Simulation summary

According to r2SCAN, tetragonal Ti3CoIr2 in P4/mmm, tetragonal has a volume-normalised absorption cross-section of a small spherical particle in water over 400–700 nm of 8.6 μm²/μm³ and a volume-normalised absorption cross-section of a small spherical particle in water over 700–1350 nm of 4.5 μm²/μm³.

At the r2SCAN level, Ba8Pd3Au2 in Cmmm shows a volume-normalised absorption cross-section of a small spherical particle in water over 400–700 nm of 29 μm²/μm³ and a volume-normalised absorption cross-section of a small spherical particle in water over 700–1350 nm of 10 μm²/μm³.